* a free-standing (-111) film of 6 cation layers cut from monoclinic (P21/c) HfO2, bare, doped with 1 N for O and 1 F for O per 44 Å² cell, dopants in the middle layers: r2SCAN+rVV10 (remark: not checked against measurements) mean number of cations bound to F 3, mean bond length of F 2.190 Å, mean Bader charge of F -0.79 e, mean number of cations bound to N 4, mean bond length of N 2.100 Å, mean Bader charge of N -1.68 e